Calculations on BaCuGe3 (I4mm, #107) (constrained to the BaAuGe3 lattice) with DFT (LDA) yield a density of states N(E) averaged over approximately EF ± 0.2 eV of 0.265 states/eV per atom.
With HISS, we obtain for Ge6SiC (R3m) a density of states N(E) averaged over approximately EF ± 0.2 eV of 0.038 states/eV per atom.
Calculations on AuAgBi4 (P4/mmm, #123) with optPBE-vdW yield a density of states N(E) averaged over approximately EF ± 0.2 eV of 0.335 states/eV per atom.
Calculations on YScZnIn (F-43m, #216) with hybrid DFT (HSE06) yield a density of states N(E) averaged over approximately EF ± 0.2 eV of 0.521 states/eV per atom and an avg. Fermi velocity vF of 4.465 10⁵ m/s.
Calculations on Sc6CuP2 (P-62m, #189) with hybrid DFT (HSE06) yield a density of states N(E) averaged over approximately EF ± 0.2 eV of 0.439 states/eV per atom, a spin polarization P close to the Fermi level of 55.84 %, a GH of 54.05 GPa, a polycrystalline Young's modulus (Hill) of 134.5 GPa, a single-crystal elastic constant C11 of 165.8 GPa and a single-crystal elastic constant C12 of 54.57 GPa.
With r2SCAN+SOC, we obtain for Ti2MoZn (Fm-3m, #225) a density of states N(E) averaged over approximately EF ± 0.2 eV of 0.913 states/eV per atom and an avg. Fermi velocity vF of 3.162 10⁵ m/s.
Calculations on SrAg2GaAl (Imm2, #44) (constrained to the SrAg2GaSn lattice) with DFT (LDA) yield a density of states N(E) averaged over approximately EF ± 0.2 eV of 0.538 states/eV per atom.
With DFT-PBEsol, we obtain for TiMoN (P4/nmm, #129) a density of states N(E) averaged over approximately EF ± 0.2 eV of 0.617 states/eV per atom, a GH of 127.5 GPa, a polycrystalline Young's modulus (Hill) of 329.4 GPa, a single-crystal elastic constant C11 of 439.5 GPa, a single-crystal elastic constant C12 of 119.8 GPa and a single-crystal elastic constant C13 of 199.6 GPa.
With DFT (LDA), we obtain for Y2Ru3Cu (R-3m, #166) a density of states N(E) averaged over approximately EF ± 0.2 eV of 1.005 states/eV per atom.
With DFT-PBEsol, we obtain for YScPdPt (Amm2, #38) a density of states N(E) averaged over approximately EF ± 0.2 eV of 0.672 states/eV per atom, an avg. Fermi velocity vF of 4.169 10⁵ m/s, a GH of 33.69 GPa, a polycrystalline Young's modulus (Hill) of 91.66 GPa, an intraband plasma frequency ωp (isotropic average) of 4.254 eV and an orientationally averaged ρλ figure of merit of 13.05 10⁻¹⁶ Ω m².
Calculations on WGe2 (I4/mmm, #139) (under uniaxial strain of +1% in the [110] direction) with DFT (r2SCAN) yield a density of states N(E) averaged over approximately EF ± 0.2 eV of 0.203 states/eV per atom, an avg. Fermi velocity vF of 4.566 10⁵ m/s, a strain energy Es of 1.775 meV atom⁻¹ and a tension-positive uniaxial stress of 3.814 GPa.
With HSE12s, we obtain for Y3PdAg2 (P-3m1, #164) (constrained to the Y3PdZn2 lattice) a density of states N(E) averaged over approximately EF ± 0.2 eV of 0.540 states/eV per atom.
Calculations on Sc4Au3In (R-3m, #166) (biaxially strained by -1% in the (10-10) plane) with DFT (r2SCAN) yield a density of states N(E) averaged over approximately EF ± 0.2 eV of 0.659 states/eV per atom, a strain energy Es of 1.962 meV atom⁻¹ and an average in-plane normal stress (+ tensile, − compressive) of -1.599 GPa.
With optB88-vdW, we obtain for Si5C2Ge2Sn (R3m, #160) a density of states N(E) averaged over approximately EF ± 0.2 eV of 0.170 states/eV per atom.
Calculations on Pd5In (R32, #155) (constrained to the Ag5In lattice) with DFT (LDA) yield a density of states N(E) averaged over approximately EF ± 0.2 eV of 1.138 states/eV per atom.
Calculations on IrPd3In4 (P4/mmm, #123) with r2SCAN-L yield a density of states N(E) averaged over approximately EF ± 0.2 eV of 0.306 states/eV per atom.